La$_2$MgWO$_6$ in P-1 was studied in r2SCAN+U, where its m*$_{DOS}$ (electrons) equals 5.3 m0, its electron effective density of states (Nc) at room temperature equals 3e+20 per cm³, its energy separation to the next conduction band of the same spin equals 0.63 eV, its m$_h$* equals 9.3 m0, its hole density-of-states effective mass equals 7.1 m0 and its effective density of states at the valence band edge at room temperature equals 4.8e+20 per cm³.